Simulation summary

## LiCoCuSi (F-43m, #216)
DFT-r2SCAN results
mass per unit volume: 5.96 g/cc
energy of cohesion: 3.93 eV atom⁻¹
density of states at the Fermi energy: 0.327 per eV per atom